Q: What does r²SCAN+rVV10 give for Ca2YRh (Amm2)?
A: The resistivity times mean free path along worst axis is 31.6 ×10⁻¹⁶ Ω m².

Q: What does r²SCAN+rVV10 give for IrAsTe4 (P2/m)?
A: The resistivity times mean free path along worst axis is 22.7 ×10⁻¹⁶ Ω m².

Q: What does r²SCAN+rVV10 give for NaAg2IrCl8 (P2/m)?
A: The resistivity times mean free path along worst axis is 106 ×10⁻¹⁶ Ω m² and the spin polarisation of current is -83 %.

Q: What does r2SCAN give for cobalt distannide (CoSn2) (C2/m)?
A: The resistivity times mean free path along worst axis is 24.5 ×10⁻¹⁶ Ω m².

Task: estimate the r2SCAN result for Ti2Ir3Al (Cmmm).
Answer: resistivity times mean free path along worst axis 22.0 ×10⁻¹⁶ Ω m²

Task: estimate the r2SCAN result for MnAu3Al2 (Cmmm).
Answer: resistivity times mean free path along worst axis 23.7 ×10⁻¹⁶ Ω m²

Task: estimate the r2SCAN result for V12IrPt3 (Pmmm).
Answer: resistivity times mean free path along worst axis 17.3 ×10⁻¹⁶ Ω m²

Q: What does r2SCAN give for Gd3Mg2Au3In (Amm2)?
A: The resistivity times mean free path along worst axis is 41.5 ×10⁻¹⁶ Ω m².

Task: estimate the r²SCAN+rVV10 result for CuCrTe4 (P2/m).
Answer: resistivity times mean free path along worst axis 192 ×10⁻¹⁶ Ω m²

Q: What does r2SCAN give for La6ZnAl3 (P2_1/m)?
A: The resistivity times mean free path along worst axis is 47.6 ×10⁻¹⁶ Ω m².

Q: What does r2SCAN give for Ca3Ag4Zn2 (C2/m)?
A: The resistivity times mean free path along worst axis is 22.1 ×10⁻¹⁶ Ω m².

Task: estimate the r2SCAN result for CaCoGa3 (I4mm).
Answer: resistivity times mean free path along worst axis 22.6 ×10⁻¹⁶ Ω m²

Task: estimate the r2SCAN result for La2Pd2Cu3 (C2/m).
Answer: resistivity times mean free path along worst axis 37.7 ×10⁻¹⁶ Ω m²

Task: estimate the r²SCAN+U result for MnPtCr2O8 (Cmmm).
Answer: resistivity times mean free path along worst axis 57.8 ×10⁻¹⁶ Ω m² and spin polarisation of current 100 %

Task: estimate the r2SCAN result for SrAg9Al2 (I4_1/amd).
Answer: resistivity times mean free path along worst axis 20.3 ×10⁻¹⁶ Ω m²

Q: What does r2SCAN give for Mg2Ag5Sn (I4/mmm)?
A: The resistivity times mean free path along worst axis is 13.3 ×10⁻¹⁶ Ω m².

Q: What does r2SCAN give for EuCoOSe (P6_3mc)?
A: The resistivity times mean free path along worst axis is 184 ×10⁻¹⁶ Ω m² and the spin polarisation of current is 100 %.

Q: What does r2SCAN give for PtCuAu (I4mm)?
A: The resistivity times mean free path along worst axis is 10.8 ×10⁻¹⁶ Ω m².

Q: What does r2SCAN give for Dy4Ni2InGe4 (C2/m)?
A: The resistivity times mean free path along worst axis is 42.4 ×10⁻¹⁶ Ω m².

Q: What does r2SCAN give for Ti4Pd5Zn (P4/mmm)?
A: The resistivity times mean free path along worst axis is 14.1 ×10⁻¹⁶ Ω m².

Task: estimate the r2SCAN result for Hf4Pd15In (P4/mmm).
Answer: resistivity times mean free path along worst axis 86.2 ×10⁻¹⁶ Ω m²

Q: What does r²SCAN+rVV10 give for CaLaY2As4 (P2/m)?
A: The resistivity times mean free path along worst axis is 31.2 ×10⁻¹⁶ Ω m².

Task: estimate the r²SCAN+rVV10 result for Bi2CuS4 (Pnma).
Answer: resistivity times mean free path along worst axis 77.1 ×10⁻¹⁶ Ω m²

Task: estimate the r2SCAN result for Sr2Pt4SnGe3 (P-4m2).
Answer: resistivity times mean free path along worst axis 47.9 ×10⁻¹⁶ Ω m²

Task: estimate the r2SCAN result for Y4P2SeS (P2/m).
Answer: resistivity times mean free path along worst axis 22.3 ×10⁻¹⁶ Ω m²

Task: estimate the r2SCAN result for Sc3CSe2 (Immm).
Answer: resistivity times mean free path along worst axis 35.0 ×10⁻¹⁶ Ω m²

Task: estimate the r2SCAN result for La2Rh4Sn3Sb (P-4m2).
Answer: resistivity times mean free path along worst axis 44.6 ×10⁻¹⁶ Ω m²

Q: What does r²SCAN+rVV10 give for BaZrAs2 (R3m)?
A: The resistivity times mean free path along worst axis is 129 ×10⁻¹⁶ Ω m².

Q: What does r2SCAN give for Sc2Pd5Ag (Pbam)?
A: The resistivity times mean free path along worst axis is 23.6 ×10⁻¹⁶ Ω m².

Q: What does r2SCAN give for CrMnPt2 (Pmmm)?
A: The resistivity times mean free path along worst axis is 17.1 ×10⁻¹⁶ Ω m².

Q: What does r2SCAN give for CaMo2Si2C (P4/mmm)?
A: The resistivity times mean free path along worst axis is 36.9 ×10⁻¹⁶ Ω m².

Task: estimate the r2SCAN result for Mg3AuGa3 (C2/m).
Answer: resistivity times mean free path along worst axis 25.9 ×10⁻¹⁶ Ω m²